According to PBEsol, amorphous Ir20Si80 (melt-quenched) (remark: not fully relaxed; a learned potential made the glass) has a minimum Ir–Ir interatomic distance of 2.77 angstrom, a shortest Ir–Si distance of 2.29 angstrom and a minimum Si–Si interatomic distance of 2.28 angstrom.
According to PBEsol, randomly placed Si atoms on Ir sites in orthorhombic IrSi (iridium monosilicide) (Pnma, No. 62) (24% of Ir sites, equivalent to 12.0 per 100 total lattice sites) (remark: a cell changed shape, which a film might not allow) has a shortest Ir–Ir distance of 2.70 angstrom, a shortest Ir–Si distance of 2.29 angstrom and a shortest Si–Si distance of 2.28 angstrom.